Computed values

K2Se3 in Immm, #71; r2SCAN+rVV10; calculated band gap 0.88 eV
Hf2SeS3 in R-3m, #166; r2SCAN+rVV10; calculated band gap 0.94 eV